Q: What does r²SCAN give for LaYAl in P-6m2, No. 187?
A: The modulus of rigidity (G) is 29.2 GPa, the Young's modulus is 72.5 GPa, the Poisson's ratio σ is 0.24, the ρ is 4.91 g/cm^3, the incompressibility K is 46.2 GPa and the elastic anisotropy (universal index) is 0.17.

Q: What does r²SCAN give for Mg3TiTa3N8 in R-3m, No. 166?
A: The modulus of rigidity (G) is 145 GPa, the Young's modulus is 352 GPa, the Poisson's ratio σ is 0.21, the ρ is 7.88 g/cm^3, the incompressibility K is 199 GPa and the elastic anisotropy (universal index) is 0.58.

Task: estimate the r²SCAN+rVV10 result for Tl5Pb3Br12 in P-62m, No. 189.
Answer: modulus of rigidity (G) 5.3 GPa, Young's modulus 14.2 GPa, Poisson's ratio σ 0.35, ρ 6.36 g/cm^3, incompressibility K 16.3 GPa and elastic anisotropy (universal index) 0.47

Q: What does r²SCAN give for Zr2AlSi3 in Amm2?
A: The modulus of rigidity (G) is 94.7 GPa, the Young's modulus is 227 GPa, the Poisson's ratio σ is 0.20, the ρ is 4.76 g/cm^3, the incompressibility K is 123 GPa and the elastic anisotropy (universal index) is 0.40.

Q: What does r²SCAN give for HfZnAl in P63/mmc?
A: The modulus of rigidity (G) is 89.5 GPa, the Young's modulus is 216 GPa, the Poisson's ratio σ is 0.21, the ρ is 8.88 g/cm^3, the incompressibility K is 123 GPa and the elastic anisotropy (universal index) is 0.24.

Q: What does r²SCAN+rVV10 give for ThNBr in P4/nmm, No. 129?
A: The modulus of rigidity (G) is 40.0 GPa, the Young's modulus is 98.1 GPa, the Poisson's ratio σ is 0.23, the ρ is 8.52 g/cm^3, the incompressibility K is 41.7 GPa and the elastic anisotropy (universal index) is 3.7.

Task: estimate the r²SCAN result for Mg2Ir3PtGe4 in P-4m2, No. 115.
Answer: modulus of rigidity (G) 35.2 GPa, Young's modulus 98.1 GPa, Poisson's ratio σ 0.39, ρ 10.8 g/cm^3, incompressibility K 153 GPa and elastic anisotropy (universal index) 1.4

Task: estimate the r²SCAN result for Au6Zn8Ge in R-3, No. 148.
Answer: modulus of rigidity (G) 27.0 GPa, Young's modulus 74.8 GPa, Poisson's ratio σ 0.38, ρ 11.3 g/cm^3, incompressibility K 108 GPa and elastic anisotropy (universal index) 0.57